Computed values

r²SCAN on HSE06 geometries predicts that interstitial H (H_i) in theta-alumina (charge 0, spin 1/2, about Cs symmetry, nucleus: Al with 6 O at 1.83 to 2.01 Å, 4.29 Å from the atom with the most spin) (remark: this charge is never the stable one; the isotropic part lacks core polarization) has an a_iso(²⁷Al) of 19.9 MHz and an axial part b of the aluminum-27 hyperfine interaction (A∥ = A_iso + 2b) of 1.47 MHz.
transition-state theory on HSE06-D3(BJ)//r²SCAN+rVV10 gives the reaction O-H* + Hf(OtBu)4 → O-Hf(OtBu)3* + tBuOH (Hf(OtBu)4 = tetrakis(tert-butoxo)hafnium) at a full inhibitor layer of ethanol (bound by EtOH + OH* → C2H5O* + H2O; 5.9 per nm²) on amorphous HfO2 surface bearing 6.7 OH groups per nm² (1.19 nm² supercell, gas pressure 10 Pa) (remark: not checked against measurements; a lower path may exist; crowded by its periodic images; from a constrained structure, not a true saddle; one patch of a glass that a learned potential made; the final products' energy is unknown; with estimated vibrations) a log10 of the net rate per site in s⁻¹ at 150 °C, for this reaction in the absence of competing ones of -64.2, a log10 of the net rate per site in s⁻¹ at 250 °C, for this reaction in the absence of competing ones of -53.5 and a log10 of the net rate per site in s⁻¹ at 350 °C, for this reaction in the absence of competing ones of -46.3.